Experiment gives Cu2ZnGeS4 (I-42m) a band gap of 2.25 eV (stannite, 300 K, direct). Calculations on stannite Cu₂ZnGeS₄ with HSE06 yield a calculated largest spacing between adjacent energy levels near the Fermi level of 1.703 eV and a calculated occupied-unoccupied gap of 1.703 eV.
With HSE06, we obtain for a neutral V(C) center in Al₂C [#194] (54-site supercell) an electronic density of states near the Fermi level (within about 0.4 eV) of 0.144 states/eV per atom.
With PBEsol, we obtain for a neutral Fᵢ center in Ba₂La₂CoTe₂O₁₂ [#148] (38-site supercell) a cell spin magnetic moment of 7 μB and a largest on-site spin moment of 2.749 μB.
Calculations on a neutral V(Rb) center (10-fold site) in Rb₂As₃ [#69] (As-rich environment, 30 atoms per supercell) with MACE-MPA-0 (machine-learned potential) yield a ΔE_f of 0.45 eV.
With PBEsol+D3, we obtain for HgSbP (112̄0) [#156] (9.6 Å thin film) (remark: doubtful: the gap is so narrow that the bands may be crossed or inverted) a calculated bandgap of 0.05 eV.
With r2SCAN, we obtain for NaLi₂LaP₂ [#164] a volume per atom of 19.2 Å3/atom.
With LDA, we obtain for a neutral V(Ag) center in L11 PdAg (Pd-rich environment, 32 atoms per supercell) (remark: doubtful: it includes the strain energy of another functional's geometry) a ΔE_f of 1.65 eV.
Calculations on Hf₃PtS₈ [#10] with r2SCAN yield a calculated bandgap of 1.29 eV.
With HSE06, we obtain for a Ni(Pd) center (12-fold site) in Pd₅AgSi [#123] (on 1 of 20 sublattice sites) an electronic density of states near the Fermi level (within about 0.4 eV) of 0.322 states/eV per atom.
With MS1, we obtain for MgBeCd₂Te₄ [#8] a m_h* (harmonic average over directions) of 0.293 m0.
With r²SCAN+rVV10, we obtain for a S(C) center (site 1 of 2) in C [#166] (6.25% S substitution) a calculated occupied-unoccupied gap of 0.000 eV.
With vdW-DF3-opt1, we obtain for Cs₂NbI₆ [#225] a volume per atom of 40.2 Å3/atom.
Calculations on RhSn₄ (100) [#125] (12.6 Å thin film) with PBEsol yield a surface energy of 1.05 J/m2.
With r2SCAN, we obtain for a neutral Cᵢ center in ordered Ta₀.₅Nb₁.₅CN [#187] (32-site supercell) an electronic density of states near the Fermi level (within about 0.4 eV) of 0.294 states/eV per atom.
With sX-LDA, we obtain for a slab cut parallel to the (010) plane of Sr₂Zn₃O₅ (~8 Å thick, indexed on the ordered crystal's axes, outermost Zn replaced by Mg) a calculated E_g^dir of 3.300 eV.
Calculations on Ca₂RuSi₂ (010) [#12] (4.3 Å thin film) with r²SCAN+rVV10 (remark: doubtful: it includes the strain energy of another functional's geometry) yield a surface energy of 1.35 J/m2.
Calculations on a P(Ge) center (next to 4 Si) in ordered SnSi₂.₅Ge₁.₅C₂ [#8] (16.7% P substitution) with vdW-DF3-opt2 yield an electronic density of states near the Fermi level (within about 0.4 eV) of 0.201 states/eV per atom.
With r2SCAN, we obtain for Sr₂Pd₃CuZn₄ [#115] an electronic density of states near the Fermi level (within about 0.4 eV) of 0.351 states/eV per atom.
Calculations on a neutral V(Bi) center in BaCuBiTe₃ [#2] (36-site supercell) with DSH (remark: doubtful) yield a cell spin magnetic moment of 0.000 μB and a largest on-site spin moment of 0.116 μB.
Calculations on a neutral V(Si) center (site 7 of 7) in Si₇C₃Ge₄ [#8] (42-atom simulation cell, with respect to the elemental phases) with r²SCAN+SOC (remark: doubtful: it includes the strain energy of another functional's geometry) yield a ΔE_f of 1.58 eV.
Calculations on the (11-20) surface of CdInSbSe [R3m] (9.0 Å film) with HSE06 yield a calculated bandgap of 1.73 eV.
With rVV10, we obtain for a neutral Br(I) center in ordered MnClBr₀.₅I₀.₅ [#8] (24-site supercell) a cell spin magnetic moment of 0.000 μB and a largest on-site spin moment of 4.479 μB.
With r²SCAN+rVV10, we obtain for a neutral Ge-on-Zr antisite (site 1 of 2) in La2Zr2GeO9 [C2/m] (28-atom cell, from the pure elements) a ΔE_f of 5.22 eV.
Calculations on TiNb [#221] with HSE06 yield a calculated bandgap of 0.00 eV.